Simulation summary

## BiSbNb₂O₈ (space group P1̄)
r²SCAN results
average distance from Sb to its 6 nearest neighbors: 2.406 Å

## SbAs₃S₂Se₄ (space group Cm)
r2SCAN+D3(BJ) results
average distance from Sb to its 6 nearest neighbors: 2.857 Å
average distance from As to its 6 nearest neighbors: 2.724 Å

## BiSbTe₃ (space group C2/m)
r2SCAN+D3(BJ) results
average distance from Sb to its 6 nearest neighbors: 3.091 Å
average distance from Bi to its 6 nearest neighbors: 3.141 Å

## BiSb₃Nb₄O₁₆ (space group P1)
r²SCAN results
average distance from Sb to its 6 nearest neighbors: 2.411 Å

## BaSb₂O₆ (barium antimonate) (space group C2/m)
r²SCAN results
average distance from Sb to its 6 nearest neighbors: 2.012 Å

## BiSbSe₃ (space group P2₁/m)
HSE results
average distance from Sb to its 6 nearest neighbors: 2.910 Å

## InGaAl₂Sb₄ (space group C2/m)
GGA-PBEsol results
average distance from Sb to its 6 nearest neighbors: 2.898 Å

## In6BiSb2Te2Se (space group C2/m)
r²SCAN results
average distance from Sb to its 6 nearest neighbors: 3.042 Å
average distance from Bi to its 6 nearest neighbors: 3.100 Å